| formula | system | functional | remark | shortest C–Si bond length [Å] | longest C–Si bond [Å] | bond length between surface C and adsorbate In [Å] |
|---|---|---|---|---|---|---|
| clean hexagonal 4H-SiC(11-20) | surface C atom (bonded to 3 Si, and to In of the adsorbate; level with the adsorbate-free surface's top heavy atom) beside reacted InMe3 (split into CH3In (on C and Si), CH3 (on Si) and CH3 (on C)), surface concentration Γ = 0.93 nm⁻² | r2SCAN+rVV10 | other products may be lower | 1.78 | 1.93 | 2.48 |